DFT results

When Hf4NbVGe4 [P4/m] is calculated with LDA (remark: doubtful: it includes the strain energy of another functional's geometry), the enthalpy of mixing ΔH_mix from the P4/mbm end members Hf2NbGe2 and Hf2VGe2 is 4.674 meV atom⁻¹.